DFT results

r2SCAN run on TaCoPt₂Al₄ (space group P4/mmm, #123), in the TaCoNi₂Al₄ lattice finished: density of states within about 0.2 eV of the Fermi level = 0.330 states/eV per atom, spin polarisation near the Fermi level = 0.08 %, largest spin moment on one atom = 0.846 μB
PBEsol run on MnLi3Zn4 (space group P4/mmm), on the lattice of MnAg3Zn4 finished: density of states within about 0.2 eV of the Fermi level = 0.400 states/eV per atom, spin polarisation near the Fermi level = -22.50 %, largest spin moment on one atom = 2.715 μB, magnetocrystalline anisotropy (positive for an easy axis) = 0.059 meV/atom, magnetocrystalline anisotropy per volume (positive for an easy axis) = 0.648 MJ/m³, orbital moment of the most magnetic element = 0.012 μB
LDA run on CuIn₅ (space group P4/mmm, #123) (remark: doubtful) finished: density of states within about 0.2 eV of the Fermi level = 0.431 states/eV per atom
r²SCAN+rVV10 run on TaCoIr (space group Cmcm), on the lattice of TaCoNi finished: density of states within about 0.2 eV of the Fermi level = 0.719 states/eV per atom